Computed values

compound, space group, system, functional, remark, formation energy per atom [eV per atom]
Ti₃MnCr₄, No. 229, -, optB88-vdW, doubtful: it includes the strain energy of another functional's geometry, 0.1
Sn₃CdS₄, No. 221, -, BLYP, -, -0.5
ordered GeSe₀.₇₅Te₀.₂₅, No. 11, "two-dimensional structure, layer number N = 1", HSE06 hybrid DFT, doubtful: it includes the strain energy of another functional's geometry, -0.1
CaNi₂Ga₂, No. 139, -, MACE-MPA-0 (machine-learned potential), -, -0.4
HfTa5Mn6, Cmmm, -, DFT (PBEsol), -, -0.3
In2Te5(II), C2/c, "sheet, 1 layer", vdW-DF-cx, doubtful: it includes the strain energy of another functional's geometry, -0.1
PtSbSe, Pmn21, -, optB88-vdW, doubtful: it includes the strain energy of another functional's geometry, -0.3
Au₆Cu₅, No. 71, -, BEEF-vdW, doubtful: it includes the strain energy of another functional's geometry, 0.0
YHfN₂, No. 166, -, HSE06 hybrid DFT, doubtful: it includes the strain energy of another functional's geometry, -1.9
Au₃In₅Sb, No. 44, -, GAM, doubtful: it includes the strain energy of another functional's geometry, 0.1
TiV₃Ru₂Si₄, No. 38, -, PET-OMat-S (machine-learned potential), -, -0.5
Ba3SrSb4H4, P1, -, PET-OMat-S (machine-learned potential), -, -0.6
Cd₆Te₄SSe, No. 8, -, DFT-LDA, doubtful: it includes the strain energy of another functional's geometry, -0.3
RuNi, No. 156, -, r2SCAN meta-GGA, -, 0.2
Na2H6PtO6, P-3, -, DFT-LDA, doubtful: it includes the strain energy of another functional's geometry, -1.4
aluminum niobate, No. 18, -, SCAN, doubtful: it includes the strain energy of another functional's geometry, -3.1
TlAlPo₂, No. 140, -, HSE06 hybrid DFT, -, -0.4
CdZnO2, Cmc21, -, r2SCAN meta-GGA, -, -1.4
KRbSn₂O₃, No. 166, -, SCAN, doubtful: it includes the strain energy of another functional's geometry, -1.6
HfNiGe, No. 216, -, HSE06 hybrid DFT, doubtful: it includes the strain energy of another functional's geometry, -0.9
Ta₂Nb₂Pt₅, No. 71, -, r2SCAN meta-GGA, -, -0.5
MgTbNi, No. 63, -, optPBE-vdW, doubtful: it includes the strain energy of another functional's geometry, -0.3
Pd3Te4, C2/m, -, SG4, doubtful: it includes the strain energy of another functional's geometry, -0.4
RhCo4Ga5, P4/mmm, -, HSE06 hybrid DFT, doubtful: it includes the strain energy of another functional's geometry, -0.3